Compound	Space group	Case	Theory	Electronic density of states at the Fermi energy, N(E_F) [states/(eV atom)]
Ta₂Si	I4/mcm, #140	freestanding 1.03 nm (100) film, 10 atomic planes, top and bottom surfaces terminated by silicon	PBEsol on rescaled r2SCAN geometries	0.423
Ni	Fm3̄m, #225	freestanding nanowire (growth direction [100], diameter 0.48 nm), 6 atoms per unit cell	RPBE on rescaled PBEsol geometries	1.22